Calculations on ThCr2Si2-type Ir2Si2Y (r2SCAN-relaxed structure) with GGA-PBEsol yield a product ρλ of resistivity and mean free path (constant mean free path, along a) of 20.5 ×10⁻¹⁶ Ω m², a product ρλ of resistivity and mean free path (constant mean free path, along c) of 11.7 ×10⁻¹⁶ Ω m² and a product ρλ of resistivity and mean free path (constant mean free path, from the conductivity's mean over directions) of 16.4 ×10⁻¹⁶ Ω m².
Calculations on the hydrogen interstitial (H_i) in cubic yttrium oxide (charge state 0, total spin 1/2, approximate point group C3) with PBEsol on HSE06 geometries (remark: this charge is never the stable one) yield a net spin on all the H atoms of 0.52 electrons, a net spin on all the O atoms of 0.46 electrons and a net spin on all the Y atoms of 0.02 electrons.
With rev-vdW-DF2, we obtain for dissociation of adsorbed AlHI2 into AlI2* and H* on Al-terminated θ-CuAl2(001) a Al-H distance in the transition state (breaking bond) of 2.24 Å, a magnitude of the transition state's imaginary frequency (rigid slab) of 127 cm-1, a net Bader charge on the adsorbate in the transition state of -1.09 e and a zero-point correction to the forward barrier of -0.06 eV.
With rev-vdW-DF2, we obtain for the reaction AlH3(N(CH3)3)* → AlH3* + N(CH3)3* on Al/Ni-terminated NiAl(110) precovered with 3.2 CH2CHCH2 per nm² (0.94 nm² cell) (remark: this method missed its lab check on clean surfaces' barriers; only an estimate, as no saddle converged) an activation barrier from the adsorbed reactant of 0.46 eV and an energy of the transition state relative to the gas-phase reactant of -1.04 eV.
Calculations on the gas-phase dissociation MoCp(NH2)⁻ → Mo(NH2) + Cp⁻ with ωB97M-V//ωB97X-D3(BJ) (remark: not checked against measurements; a structure keeps a stray imaginary mode) yield a dissociation energy at 0 K of 2.45 eV.
Calculations on AlN(10-10), with one OH on each top Al and one H on each top N, after replacing 1.1 OH per nm² by Cl (0.93 nm² slab cell) with HSE06//r2SCAN+rVV10 (remark: the starting surface has a lower form) yield a shift of the vacuum level from the unmodified surface (against the potential deep in the slab) of 0.35 eV.
With ωB97M-V//ωB97X-D3(BJ), we obtain for the fragmentation of gaseous SiHClBr2⁺ to SiHClBr⁺ and a neutral Br atom (remark: not checked against measurements) a dissociation energy at 0 K of 1.15 eV.
With PBE0-D3(BJ), we obtain for the gas-phase reaction Sn(iPr)(NMe2)3 → SnH(NMe2)3 + propene (remark: not checked against measurements) a reaction enthalpy at 298 K of 111.2 kJ/mol and a reaction entropy at 298 K and 1 bar of 179 J/(mol K).
With ωB97M-V, we obtain for the gas-phase reaction Mo(NtBu)2(NMe2)2 + SiH4 → Mo(NtBu)2H(NMe2) + SiH3(NMe2) a magnitude of the transition state's imaginary frequency of 226 cm-1, a Si-H distance in the transition state (breaking bond) of 1.684 Å, a Mo-N distance in the transition state (breaking bond) of 2.199 Å, a Mo-H distance in the transition state (forming bond) of 1.972 Å and a N-Si distance in the transition state (forming bond) of 1.927 Å.
Calculations on the Al–Te pair (neutral atoms, isolated) (lowest potential curve found, separated-atom asymptote set to zero) with scalar-relativistic MP2 (remark: not checked against measurements) yield an interaction energy (0.6 Å apart) of 755.2 eV, an interaction energy (0.7 Å apart) of 466.8 eV, an interaction energy (0.8 Å apart) of 285.6 eV, an interaction energy (0.9 Å apart) of 177.4 eV, an interaction energy (1 Å apart) of 113.7 eV and an interaction energy (1.1 Å apart) of 75.18 eV.
With ωB97X-D3(BJ), we obtain for gaseous RuCl2(CO)3⁺ (doublet, cation of: tricarbonyldichlororuthenium) a Hirshfeld charge on the Ru atom of 0.52 e, a Hirshfeld charge on each Cl atom of -0.08 e, a least positive Hirshfeld charge on one carbonyl ligand of 0.19 e, a most positive Hirshfeld charge on one carbonyl ligand of 0.22 e, a Hirshfeld spin population on the Ru atom of 0.54 and a Hirshfeld spin population on each Cl atom of 0.23.
With ωB97X-D3(BJ), we obtain for gaseous MnO(OH)⁺ (quartet, cation of: hydroxooxomanganese) a zero-point energy of 0.405 eV.
With ωB97X-D3(BJ), we obtain for the gas-phase reaction C6H5NH2 + Si(OH)(OSiH3)3 → H2O + Si(OSiH3)3(NHC6H5) (second reactant: a molecular model of a lone silanol; surface modeled: silica) a H-O distance (new bond in the first product) of 0.96 Å, a H-O Mayer bond order (new bond in the first product) of 1.00, a Si-N distance (new bond in the second product) of 1.71 Å, a Si-N Mayer bond order (new bond in the second product) of 1.18 and a Hirshfeld charge on the Si at the reaction site in the second product of 0.59 e.
Calculations on a Ga atom (with a share of the trapped electrons; neighbours O at 1.84, 1.84 and 1.86 Å; nearest metal In at 2.57 Å; 3.54 Å from the defect) at interstitial H (charge -1; as a hydroxyl; nearest metals Zn at 2.6 Å, Zn at 2.7 Å, Zn at 2.8 Å, In at 2.9 Å and In at 3.3 Å) in amorphous InGaZnO4 (cooled at 270 K/ps) with HSE06 ΔSCF on r2SCAN geometries (remark: not checked against measurements; a learned potential made the glass; metals trap two of the electrons, and in HSE06 such forms are almost never as stable as charge +1; includes a lasting rearrangement of the glass; without the cell's charged background, about 0.2 eV higher per unit of positive charge) yield a core-level Ga 2p binding-energy shift (relative to its element's mean in the defect-free film) of -0.77 eV.
Calculations on the O atom (of those within 4 Å) whose 1s level changes most at an O vacancy holding one H (charge +1) in amorphous ternary oxide containing indium and zinc in a mole ratio of 5 to 1 with HSE06 ΔSCF on r2SCAN geometries (remark: not checked against measurements; a learned potential made the glass; without the cell's charged background, about 0.2 eV higher per unit of positive charge) yield a core-level O 1s binding-energy shift (relative to its element's mean in the defect-free film, mean over 6 sites) of 0.26 eV, a core-level O 1s binding-energy shift (relative to its element's mean in the defect-free film, lowest of 6 sites) of -0.23 eV and a core-level O 1s binding-energy shift (relative to its element's mean in the defect-free film, highest of 6 sites) of 0.73 eV.
With RPBE//rev-vdW-DF2, we obtain for the reaction NiCp2* → Ni(Cp)* + (Cp)* on Ni-terminated δ-Ni2Si(100) (axes b < a < c) (remark: DFT didn't follow the whole path; the saddle is mainly another motion than the bond's breaking) an activation barrier from the adsorbed reactant of 1.12 eV and an energy of the transition state relative to the gas-phase reactant of 0.70 eV.